With DFT-HSE06, we obtain for Zn6S5Se [Pm] a calculated largest energy gap near the Fermi level of 2.927 eV and a calculated gap between the highest occupied and lowest unoccupied levels of 2.927 eV.
With DFT (LDA), we obtain for Pb6SnSSe6 [#8] a calculated largest energy gap near the Fermi level of 0.229 eV and a calculated gap between the highest occupied and lowest unoccupied levels of 0.229 eV.
Calculations on the neutral H(i) defect in orthorhombic Sr2Si (24-site supercell) with DFT-PBEsol yield a calculated largest energy gap near the Fermi level of 0.487 eV and a calculated gap between the highest occupied and lowest unoccupied levels of 0.000 eV.
Calculations on Ga4Al4PAs7 [R3] with GW (G0W0@HSE06) yield a calculated largest energy gap near the Fermi level of 0.464 eV and a calculated gap between the highest occupied and lowest unoccupied levels of 0.464 eV.
Calculations on In4Te2SeS [R3m] with HSE06+D3(BJ) yield a calculated largest energy gap near the Fermi level of 0.851 eV and a calculated gap between the highest occupied and lowest unoccupied levels of 0.851 eV.
With DFT-HSE06, we obtain for In4Ga3Sb7 [#44] a calculated largest energy gap near the Fermi level of 0.339 eV and a calculated gap between the highest occupied and lowest unoccupied levels of 0.339 eV.
With DFT-HSE06, we obtain for In2Ga5Sb7 [Cm] a calculated largest energy gap near the Fermi level of 0.549 eV and a calculated gap between the highest occupied and lowest unoccupied levels of 0.549 eV.
With DFT-PBEsol, we obtain for the I(Te) defect (next to 1 Cd and 3 Zn) in ordered Cd0.5Zn0.5Te [#156] (1 out of 18) a calculated largest energy gap near the Fermi level of 0.701 eV and a calculated gap between the highest occupied and lowest unoccupied levels of 0.000 eV.